Calculated properties

| crystal | symmetry | case | method | total magnetic moment change ΔM upon vacancy formation [Bohr magnetons] |
|---|---|---|---|---|
| TiFe₁₄Ga | Cmmm | neutral vacant Fe site (Va_Fe) | r2SCAN meta-GGA | -2.28 |
| ZB gallium arsenide | - | neutral vacant Ga site (Va_Ga) | r2SCAN+rVV10 | 0.00 |
| AgAsS | Pnma | neutral vacant Ag site (Va_Ag) | r2SCAN meta-GGA | 0.00 |
| InGa₂AlO₆ | C2/c | neutral vacant O site (Va_O) | r2SCAN meta-GGA | 0.00 |
| Zr₆ON₅ | P6₃/mcm | neutral vacant N site (Va_N) | r2SCAN meta-GGA | 0.00 |
| Pt₂CuSn | P4/mmm | neutral vacant Sn site (Va_Sn) | r2SCAN meta-GGA | 0.00 |
| CuNbS₂ | P6₃mc | neutral vacant S site (Va_S) | r2SCAN meta-GGA | 0.00 |
| Sr₂PdZn | Amm2 | neutral vacant Zn site (Va_Zn) | r2SCAN meta-GGA | 0.00 |
| Y₂CuS | Cmcm | neutral vacant Cu site (Va_Cu) | r2SCAN meta-GGA | 0.00 |
| Mn₄Ta₂O₉ | P-3c1 | neutral vacant Mn site (Va_Mn) | r2SCAN+U | 3 |
| Gd₃B₂N₄ | Immm | neutral vacant N site (Va_N) | r2SCAN meta-GGA | 0.06 |
| MgBe₂N₂ | P-3m1 | neutral vacant N site (Va_N) | r2SCAN meta-GGA | 1 |
| Tl₂CdGeTe₄ | I-42m | neutral vacant Te site (Va_Te) | r2SCAN+rVV10 | 0.00 |
| LaSbTe | P4/nmm | neutral vacant Te site (Va_Te) | r2SCAN+rVV10 | 0.00 |
| Y5GaSe4 | I4/m | neutral Y vacancy | r2SCAN meta-GGA | 0.00 |
| Y₄CuTe | Pnma | neutral vacant Cu site (Va_Cu) | r2SCAN+rVV10 | -1.41 |